Computed values

r²SCAN ΔSCF on r²SCAN+rVV10 geometries predicts that a surface Hf atom (bonded to 6 O, and to N of the adsorbate; 1.1 Å below the adsorbate-free surface's top heavy atom) beside reacted Sn(NMe2)4 (turned into C8H25N4Sn (with H from the slab, on Hf and O)) on (001)-oriented monoclinic HfO2 after surface hydroxylation (7.6 × 10¹⁴ OH/cm² in bridging sites) (at a coverage of 0.95/nm²) (remark: its lab check passed, but had no case like this; other products may be lower; less sure for a transition metal in a compound) has a Hf 4f7/2 relative binding energy (substrate line set to zero) of 0.06 eV, an initial-state contribution to the substrate-referenced hafnium 4f7/2 binding-energy shift of 0.02 eV and a core-hole screening contribution to the Hf 4f7/2 BE shift relative to the substrate signal of 0.04 eV.